{"formula": "Al₅P₃As₂(112̄0) surface", "sg": "R3m", "case": "film thickness 7.9 Å", "xc": "PBE+D3(BJ)", "remark": "doubtful: it includes the strain energy of another functional's geometry", "surface energy [J/m²]": 1.03}
{"formula": "ZnGeN₂(112̄0) surface", "sg": "R3m", "case": "film thickness 8.0 Å", "xc": "LDA", "remark": "doubtful: it includes the strain energy of another functional's geometry", "surface energy [J/m²]": 1.49}
{"formula": "Ni2GeSi", "sg": "P21/m", "case": "(010) surface, 3.4 Å film", "xc": "GGA-PBE", "surface energy [J/m²]": 1.37}
{"formula": "CrMo₃N₄(112̄0) surface", "sg": "P6̄m2", "case": "film thickness 5.6 Å", "xc": "PET-OMat-S (machine-learned potential)", "surface energy [J/m²]": 1.94}
{"formula": "monoclinic Ga2S3", "sg": "Cc", "case": "(010) surface, 9.6 Å film", "xc": "MACE-MPA-0 (machine-learned potential)", "surface energy [J/m²]": 0.42}
{"formula": "AlBN₂(010) surface", "sg": "Cm", "case": "film thickness 6.8 Å", "xc": "SevenNet-l3i5 (machine-learned potential)", "surface energy [J/m²]": 1.46}
{"formula": "Ca₂Sr₃O₅(010) surface", "sg": "C2/m", "case": "film thickness 3.5 Å", "xc": "GGA-PBE", "remark": "doubtful: it includes the strain energy of another functional's geometry", "surface energy [J/m²]": 1.11}
{"formula": "RuIr", "sg": "C2/m", "case": "(100) surface, 4.4 Å film", "xc": "GGA-PBEsol", "surface energy [J/m²]": 2.73}
{"formula": "baddeleyite (ZrO₂)", "case": "(010) face, film thickness 5.2 Å", "xc": "MACE-MPA-0 (machine-learned potential)", "surface energy [J/m²]": 2.11, "observed": "ZrO2 (monoclinic, P21/c): mean surface energy 2.9 J/m² (surface enthalpy, hydrated surface, averaged over facets, calorimetry on nanoparticles)"}
{"formula": "Y₂TeO₆(101̄1) surface", "sg": "R3̄", "case": "film thickness 4.9 Å", "xc": "GGA-PBE", "remark": "doubtful: it includes the strain energy of another functional's geometry", "surface energy [J/m²]": 0.72}
{"formula": "ZrMg(112̄0) surface", "sg": "R3̄m", "case": "film thickness 9.1 Å", "xc": "GGA-PBEsol", "surface energy [J/m²]": 1.43}
{"formula": "chalcopyrite GaCuTe₂(110) surface", "sg": "I4̄2d", "case": "film thickness 4.3 Å", "xc": "GGA-PBE", "surface energy [J/m²]": 0.25}
{"formula": "W3GeSi5", "sg": "Fmm2", "case": "(010) surface, 20.7 Å film", "xc": "LDA", "remark": "doubtful: it includes the strain energy of another functional's geometry", "surface energy [J/m²]": 2.65}
{"formula": "15R-ZnS(112̄0) surface", "case": "film thickness 5.8 Å", "xc": "PET-OMAD-S (machine-learned potential)", "surface energy [J/m²]": 0.52}
{"formula": "Ga₅PAs₄(112̄0) surface", "sg": "R3m", "case": "film thickness 4.0 Å", "xc": "LDA", "remark": "doubtful: it includes the strain energy of another functional's geometry", "surface energy [J/m²]": 0.66}
{"formula": "Fe₂Mn(010) surface", "sg": "Cmmm", "case": "film thickness 6.0 Å", "xc": "MEAM (force field)", "surface energy [J/m²]": 2.06}